First-principles data

Crystal, experiment, Method, Valence band offset ΔE_v (positive if lower in the substrate) [eV], Conduction band offset ΔE_c (positive if lower in the substrate) [eV]
tetragonal AgYTe2(100)/TiO2(100) (P42/mnm) heterojunction, -, r²SCAN+rVV10 with HSE06 band edges, 2.87, 0.936
monoclinic Ga2Se3(010)/orthorhombic CaTiO3(001) heterojunction, -, r²SCAN+rVV10 with HSE06 band edges, 2.71, 0.840
"cubic Si(111)/trigonal La2O3(0001) heterojunction, fit 2", "the interface of Si with La2O3: valence band offset = 3 eV (in size, film, XPS), conduction band offset = 2.3 eV (La2O3's edge is the higher, film, XPS)", r²SCAN+rVV10 with HSE06 band edges, 2.29, -1.87
P41212 TeO2(100) on P-3m1 TiS2(0001), -, r²SCAN+rVV10 with HSE06 band edges, -0.421, 3.09